HSEsol gives pyrochlore-type lanthanum zirconate an elastic tensor component C33 of 299 GPa, an elastic tensor component C44 of 100 GPa and an elastic tensor component C66 of 100 GPa.
revPBE+D3 gives PdCrO2 in R-3m an elastic tensor component C33 of 515 GPa, an elastic tensor component C44 of 46.3 GPa and an elastic tensor component C66 of 62.3 GPa.